Calculated properties

1. Si, Ir_{Si}, charge 0, spin 1/2, about C3v symmetry, nucleus: Si with 4 Si at 2.36 Å, 7.79 Å from the atom with the most spin, mean of 3 alike: DD-PBE0 on HSE06 geometries net spin on the atom (in its Voronoi cell) 0.008 electrons
2. 4H-SiC (#186), C_{i}-F_{i} pair, 4H polytype, charge -2, spin 1/2, about Cs symmetry, nucleus: Si with 5 C at 1.90 to 1.93 Å, 1.93 Å from the atom with the most spin: r2SCAN on HSE06 geometries net spin on the atom (in its Voronoi cell) 0.057 electrons
3. beta-Si3N4, Y_{Si}, charge +1, spin 1, about Cs symmetry, nucleus: Si with 4 N at 1.70 to 1.78 Å, 1.78 Å from the atom with the most spin: PBEsol on HSE06 geometries net spin on the atom (in its Voronoi cell) 0.004 electrons
4. monoclinic HfO2 (P21/c), interstitial Ni, charge +1, spin 1/2, about Ci symmetry, nucleus: Ni with 4 O at 1.98 to 1.99 Å and 2 Hf at 2.47 to 2.48 Å, part of the defect and with the most spin: DD-PBE0 on HSE06 geometries net spin on the atom (in its Voronoi cell) 0.893 electrons
5. α-quartz SiO2, Os_{Si}, charge +1, spin 1/2, about C2 symmetry, nucleus: Os with 4 O at 1.80 to 1.83 Å, part of the defect and with the most spin: DD-PBE0 on HSE06 geometries net spin on the atom (in its Voronoi cell) 0.664 electrons